Calculated properties

| formula | symmetry | case | method | remark | result |
|---|---|---|---|---|---|
| Ba4Pd2In3 | C2/m | - | r2SCAN | - | net magnetic moment μ 0.00 Bohr magnetons per atom |
| MnIr2Ga4 | R-3m | - | r2SCAN | - | principal EFG component Vzz at the Ir site 3.54 ×10²¹ V/m²; asymmetry parameter η of the Ir EFG tensor 0.00 |
| AuAl5Te8 | P-42m | - | r²SCAN+rVV10 | - | principal EFG component Vzz at the Au site -2.77 ×10²¹ V/m²; asymmetry parameter η of the Au EFG tensor 0.00; magnitude of e²qQ/h at the Au site 36.6 MHz; highest ν_NQR(Au) 18.3 MHz |
| CaAuInAl | Cmc21 | - | r2SCAN | - | magnitude of e²qQ/h at the Au site 91.4 MHz; highest ν_NQR(Au) 52.0 MHz |
| pyrochlore yttrium dititanate | Fd-3m | r2SCAN-optimized structure | G0W0 from HSE06 | - | calculated lowest direct bandgap 5.05 eV |
| Ce6Ni6P17 | I-43m | - | r2SCAN | - | mean Bader effective charge QB of Ce 1.66 e; mean Bader effective charge QB of Ni -0.07 e; mean Bader effective charge QB of P -0.56 e |
| epsilon-gallium(II) selenide | - | holes | r²SCAN + spin-orbit coupling | - | S at carrier concentration 1e+21 cm⁻³ and T = 900 K 58 μV/K |
| Ag2CdF6 | P-1 | - | r2SCAN | - | VB1–VB2 splitting in the spin channel of the VBM 0.00 eV |
| Ta2Ni9Au | P4/mmm | 197Au Mössbauer spectrum | r2SCAN | - | Mössbauer quadrupole splitting of gold -0.20 mm/s; principal EFG component Vzz at the Au site -1.89 ×10²¹ V/m²; asymmetry parameter η of the Au EFG tensor 0.00 |
| lautite (CuAsS) | Pnma | - | r²SCAN + spin-orbit coupling | The undoped crystal's own electrons and holes change the coefficient by 10 μV/K or more up to 10¹⁹ per cm³ at 300 K, up to 10²⁰ at 600 K and up to 10²⁰ at 900 K, and the second set's often at heavier doping and lower temperature too. Those values, of which some even have their sign reversed, hang on the overlap, and on giving electrons and holes the same relaxation time. r2SCAN can close a real gap. HSE06 gives these bands a gap of 0.57 eV | S (undoped, τ ∝ 1/DOS, 900 K) -12 μV/K |
| a-Si18.5La12.3B5.4O63.7 | - | - | r²SCAN+U with HSE06's shift | a learned potential made the glass | calculated Eg (Tauc) 6.339 eV; index of refraction (n) for 633 nm light 1.732 |
| CaPdAgAu | I-4m2 | Mössbauer signal from 197Au nuclei | r2SCAN | - | Mössbauer quadrupole splitting of gold 2.00 mm/s; principal EFG component Vzz at the Au site 18.9 ×10²¹ V/m²; asymmetry parameter η of the Au EFG tensor 0.00 |
| AgAuF6 | P312 | - | r2SCAN | - | root-mean-square displacement of silver along the c axis at 298 K 0.096 Å; Ag RMS displacement ⊥ c at 298 K 0.119 Å; root-mean-square displacement of gold along the c axis at 298 K 0.100 Å; Au RMS displacement ⊥ c at 298 K 0.113 Å; root-mean-square displacement of fluorine along the c axis at 298 K 0.158 Å; F RMS displacement ⊥ c at 298 K 0.164 Å |
| BaAuSe3 | P21/m | electrons | HSE06 + spin-orbit coupling | - | S at carrier concentration 1e+18 cm⁻³ and T = 600 K 0 μV/K; S at carrier concentration 1e+19 cm⁻³ and T = 600 K 0 μV/K |
| K2CrF8 | C2/m | - | r2SCAN | - | net magnetic moment μ 0.00 Bohr magnetons per atom |
| C12H12ClN3O5 | P-1 | - | r²SCAN+rVV10 shifted to the HSE06 gap | - | Abbe value 4.6 |
| La5Mo2O12 | P1 | - | r2SCAN | - | fastest spin-wave speed 41 km s⁻¹; magnon velocity (minimum) 1.8 km s⁻¹ |
| Mg4MnTe4S | I-4 | - | r²SCAN+rVV10 | - | rms vibrational amplitude of magnesium along a single axis at T = 0 K 0.063 Å; rms vibrational amplitude of manganese along a single axis at T = 0 K 0.053 Å; rms vibrational amplitude of tellurium along a single axis at T = 0 K 0.044 Å; rms vibrational amplitude of sulfur along a single axis at T = 0 K 0.056 Å |
| Ni2Ir | Immm | - | r2SCAN | - | lowest plasmon energy ħω_pl 23.96 eV |
| Sc3AuGa5 | P-62m | - | r2SCAN | - | principal EFG component Vzz at the Au site -0.89 ×10²¹ V/m²; asymmetry parameter η of the Au EFG tensor 0.00 |
| potassium beryllium phosphate (KBePO4) | Pna21 | for T = 300 K | r2SCAN | - | frequency below which phonons contribute 50% of κL 85 1/cm |
| Sb2TeSe2 (0001)/Ba2SnO4 (001) heterojunction | - | - | r²SCAN+rVV10 with HSE06 band edges | this method missed its lab check | hole barrier from the film into the substrate 0.53 eV |
| Gd2TiRuO7 | Fd-3m | random solid solution | HSE06 | - | calculated electronic band gap 1.94 eV |
| double perovskite Ba2ScOsO6 | - | - | r²SCAN + spin-orbit coupling | - | Os orbital moment for magnetization along the c axis -0.082 Bohr magnetons; O orbital moment for magnetization along the c axis 0.008 Bohr magnetons; Os orbital moment for magnetization along the a axis -0.075 Bohr magnetons; O orbital moment for magnetization along the a axis 0.008 Bohr magnetons |